Calculated properties

crystal, case, method, remark, ΔETS relative to the clean surface (gas-phase reference for both) [eV]
the reaction Ru(Me-amd)2(CO)2* → Ru(Me-amd)(CO)2* + Me-amd* on Ru(0001) precovered with 5.7 NH per nm², "1.59 nm² cell, Me-amd: N,N'-dimethylacetamidinate", r²SCAN+rVV10//rev-vdW-DF2, the same calculation in rev-vdW-DF2 missed its lab check on clean surfaces' barriers; the clean surface was searched harder than the layer; it binds differently on the clean surface, 1.69